DFT results

dissociation of adsorbed cyclo[C(CH₃)(SiH)CHCHCHCH] into adsorbed MeCp and adsorbed SiH on Si-terminated HfSi(210), with axes b < c < a
functional: optB88-vdW//rev-vdW-DF2
remark: not checked against measurements
energy change of the surface reaction, each species adsorbed on its own: -0.61 eV

rutile TiO₂ (P4₂/mnm), magnesium–vacancy complex (MgTi–VO), charge +1, spin 1/2, about C1 symmetry, nucleus: Ti with 6 O at 1.82 to 2.24 Å, 2.24 Å from the atom with the most spin
functional: HSE06
remark: this charge is never the stable one
⁴⁷Ti isotropic hyperfine coupling constant: 2.06 MHz
axial component of the ⁴⁷Ti hyperfine tensor, (A∥ − a_iso)/2: -0.09 MHz
⁴⁷Ti quadrupolar coupling constant: -23.1 MHz
EFG asymmetry parameter η: 0.86
atomic spin population (Voronoi partitioning): -0.013 electrons
l = 0 projected spin population in the atom's PAW sphere: -0.001 electrons